triclinic C11H8Br3O7Re in P-1 | r2SCAN | r2SCAN gap without the coupling 2.05 eV
monoclinic C9H18O5 in P21 | r2SCAN | r2SCAN gap without the coupling 5.67 eV